* HfTiNbN3 [No. 107]: MACE-MPA-0 (machine-learned potential) Hill-averaged shear modulus G_H 109.8 GPa, E_VRH 289.9 GPa, elastic tensor component C11 461.3 GPa, elastic tensor component C12 255.1 GPa, elastic tensor component C13 162.1 GPa, elastic tensor component C33 379.2 GPa
* TiSi [No. 225]: r²SCAN (remark: doubtful) λ_ep 0.212, electron mean free path (EMFP) at 300 K 10.49 nm
* ZnSe, lattice parameters set to ZnS values: PBEsol calculated bandgap energy 1.88 eV [observed: unstrained ZnSe (wurtzite, P63mc): band gap = 2.8 eV (0 K, direct)]
* Sr3Ag [Pm-3m]: PBE DOS near E_F (about ±0.4 eV) 0.977 states/eV per atom